DFT results

| crystal | space group | case | method | volume [Å³ per atom] |
|---|---|---|---|---|
| Sb2STe2 | Cm | - | r2SCAN+D3(BJ) | 30.2 |
| Pb3CdSe4 | P4/mmm | -1.5% uniaxial strain along [110] | GFN1-xTB (tight binding) | 25.5 |